Computed values

* SiF4 on the wurtzite ZnO(10-10) facet, hydroxylated with 3.0 terminal and 3.0 bridging OH per nm² and carrying 3.0 H2O per nm², coverage 0.75 × 10¹⁴ cm⁻², molecular state: r2SCAN+rVV10 closest bonding distance of adsorbate Si to surface O 1.75 angstrom, shortest O-H···F hydrogen bond length, from surface H to acceptor F 1.77 angstrom, largest change in Si-F bond length on adsorption 0.096 angstrom
* SiCl4 adsorbed on Ge(100)-(2×1) with one OH and one H per dimer, all OH on the same side of the row, coverage 0.78 × 10¹⁴ cm⁻², molecular state: r2SCAN+rVV10 (remark: at best metastable, as a reacted form is lower in r2SCAN+rVV10) closest bonding distance of adsorbate Si to surface O 1.72 angstrom, shortest O-H···Cl hydrogen bond length, from surface H to acceptor Cl 2.42 angstrom, largest change in Si-Cl bond length on adsorption 0.307 angstrom
* SiMe3Cl adsorbed on amorphous InGaZnO4 with 6.9 OH per nm², coverage 0.86 × 10¹⁴ cm⁻², molecular state: r2SCAN+rVV10 (remark: partly dissociated, with a bond stretched by over 18%; one small patch, and a learned potential made the glass; the surface is metastable, as it has a lower form; at best metastable, as a reacted form is lower in r2SCAN+rVV10) closest bonding distance of adsorbate Si to surface O 1.86 angstrom, shortest O-H···Cl hydrogen bond length, from surface H to acceptor Cl 1.98 angstrom, largest change in Si-Cl bond length on adsorption 0.561 angstrom, largest change in Si-C bond length on adsorption 0.014 angstrom
* adsorbed SiCl2 on alpha-quartz SiO2(0001), 9.7 geminal SiOH/nm², coverage 0.70 × 10¹⁴ cm⁻², molecular state: r2SCAN+rVV10 closest bonding distance of adsorbate Si to surface O 1.97 angstrom, shortest O-H···Cl hydrogen bond length, from surface H to acceptor Cl 2.17 angstrom, largest change in Si-Cl bond length on adsorption 0.099 angstrom
* SiH2 adsorbed on Si(100)-(2×1), with one OH and one H on each dimer, and every OH on the same side of the row, coverage 0.85 per nm², intact: r2SCAN+rVV10 (remark: at best metastable, as a reacted form is lower in r2SCAN+rVV10) closest bonding distance of adsorbate Si to surface O 1.89 angstrom, largest change in Si-H bond length on adsorption -0.016 angstrom
* SiH2 adsorbed on amorphous Al2O3 with 7.2 OH per nm², coverage 0.90 per nm², intact: r2SCAN+rVV10 (remark: one small patch, and a learned potential made the glass; the surface is metastable, as it has a lower form; at best metastable, as a reacted form is lower in r2SCAN+rVV10; a bond of the surface opens) closest bonding distance of adsorbate Si to surface O 1.86 angstrom, largest change in Si-H bond length on adsorption -0.009 angstrom